Calculations on AuCuInGaTe₃Se in #1 with DFT-r2SCAN yield a heat of formation of -0.35 eV/atom.

Experimentally, unstrained AlP (sphalerite, F-43m) has a zone-centre TO phonon of 439 cm⁻¹ (298 K). With DFT-PBEsol, we obtain for zinc-blende aluminum phosphide ((111) biaxial strain, ε = -3%) (remark: without LO-TO splitting) a top zone-centre optical mode of 457 cm⁻¹.

With DFT-PBEsol, we obtain for LaAlSe2 in P21/m a volume per atom of 23.4 Å3/atom.

Calculations on BaSb in #187 with DFT-PBEsol yield an elastic stiffness c44 of 17.96 GPa, a Poisson's ratio from the Hill-averaged bulk and shear moduli of 0.286, a vL (polycrystal) of 3.136 km/s, a transverse sound velocity vt of the polycrystalline aggregate of 1.718 km/s and a ΘD (elastic) of 164.7 K.